Computed values

| formula | symmetry | case | functional | result |
|---|---|---|---|---|
| rhombohedral NbTi₂MgLiC₂O₃ | #160 | spin-orbit: if heavy | r2SCAN | phonon-limited electrical resistivity at room temperature in the lowest-resistivity direction 26.83 micro-ohm cm; ratio of the resistivity along the least conductive direction to that along the most conductive 613.70; ρph(77 K) from Ziman's formula (r2SCAN, with any SOC correction) 3.04 micro-ohm cm; temperature coefficient of the phonon-limited resistivity at room temperature (r2SCAN, with any spin-orbit correction) 0.445 % per K; Drude momentum relaxation time of electrons at room temperature in r2SCAN, with any spin-orbit coupling correction included 9.2 fs; unscreened plasma frequency (r2SCAN, spin-orbit corrected where applicable) 3.65 eV |
| trigonal PbAg₄Li₂Br₈ | #164 | - | r²SCAN+rVV10 | cell volume per atom 24.7 Å³ per atom |